{"formula": "interstitial H near the interface of amorphous Al2O3 on amorphous In3GaZn2O8", "case": "3.2 Å into the amorphous Al2O3 from interface 1, bonded to 1 O at charge +1, bonded to 3 Al at charge -1", "xc": "TASK", "remark": "one site in one model; one charge is only metastable; the same calculation in HSE06 missed its lab check", "transition level above valence band of amorphous In3GaZn2O8 (+1/0) [eV]": 4.66, "transition level above valence band of amorphous In3GaZn2O8 (+1/-1) [eV]": 3.00}
{"formula": "an In vacancy with added 2 H near the interface of amorphous HfO2 on amorphous In3GaZn2O8", "case": "3.2 Å into the amorphous In3GaZn2O8 from interface 1", "xc": "TASK", "remark": "one site in one model; one charge is only metastable; the glass itself may hold the carrier; the passivant doesn't stay bonded at the defect; the same calculation in HSE06 missed its lab check", "transition level above valence band of amorphous In3GaZn2O8 (+1/0) [eV]": -0.47, "transition level above valence band of amorphous In3GaZn2O8 (+1/-1) [eV]": -0.38}